DFT results

Calculations on a neutral Y vacancy (next to 2 Al and 4 S) in Y4AlS3 (Cmmm) (32-atom cell, from the pure elements) with SOGGA (remark: doubtful: it includes the strain energy of another functional's geometry) yield a ΔE$_{f}$ of 2.70 eV.

Calculations on YAgSe$_{2}$ (P$\bar{4}$2$_{1}$m) with r2SCAN+rVV10 (remark: doubtful: it includes the strain energy of another functional's geometry) yield a heat of formation of -1.44 eV per atom.

With MS1, we obtain for a neutral H interstitial defect (H$_{i}$) in CrI$_{3}$ (chromium triiodide) (P$\bar{3}$1m) (24-atom simulation cell) a total magnetization of the cell of 19 Bohr magnetons and a maximum site-projected spin moment of 3.274 Bohr magnetons.

Calculations on a (110) slab of WCo$_{3}$Al$_{2}$ (P4/mmm) (7.7 Å thick film) with HSE06 yield an electronic density of states near the Fermi level (within about 0.2 eV) of 0.388 states/eV per atom.